Calculated properties

YMgCu4 [F-43m] by r²SCAN -> shear modulus 50 GPa, Young's modulus 128 GPa
Ag(HF)(NO3) [P2_12_12_1] by r²SCAN -> shear modulus 9 GPa, Young's modulus 24 GPa
PtHg intermetallic [P4/n] by r²SCAN -> shear modulus 29 GPa, Young's modulus 76 GPa
Fe3MoO6 (iron molybdenum oxide) [Ia-3] by r²SCAN+U -> shear modulus 72 GPa, Young's modulus 194 GPa
AlNb2N3 (aluminum niobium nitride) [P6_3/mmc] by r²SCAN -> shear modulus 235 GPa, Young's modulus 565 GPa
Zn7Mo6O24 [P-1] by r²SCAN+U -> shear modulus 22 GPa, Young's modulus 57 GPa
LiCa4B3N6 [Im-3m] by r²SCAN -> shear modulus 53 GPa, Young's modulus 132 GPa
GeSb4Se4 [P-3m1] by r²SCAN+D4 -> shear modulus 17 GPa, Young's modulus 43 GPa
radium diiodide [Fm-3m] by r²SCAN -> shear modulus 7 GPa, Young's modulus 19 GPa
Li3Sc4Cr3O6(CO3)6 [P-1] by r²SCAN -> shear modulus 40 GPa, Young's modulus 101 GPa
copper(II) aluminate [P4_2/mcm] by r²SCAN+U+rVV10 -> shear modulus 38 GPa, Young's modulus 104 GPa
NaLaCr2O4 [P4/mmm] by r²SCAN+U -> shear modulus 60 GPa, Young's modulus 149 GPa